{"formula": "InGaZnO4 with an amorphous structure", "case": "O atom (neighbours Ga at 1.84 Å (which has 4 O), Ga at 1.90 Å (4 O), In at 2.24 Å (4 O); 3.72 Å from the defect) at an O vacancy holding one H (charge 0; as H on metal; the missing O was bonded to 3 In and 1 Zn; nearest metals Zn at 1.8 Å, In at 1.9 Å, In at 2.3 Å, In at 2.3 Å and Ga at 3.5 Å)", "xc": "r2SCAN", "remark": "a learned potential made the glass; it may ionize in a larger cell; this form is never the stable one in HSE06", "l = 0 component of the spin population in the atom's PAW augmentation sphere [electrons]": 0.007, "p spin population ρ_p inside the atom's PAW sphere [electrons]": 0.028}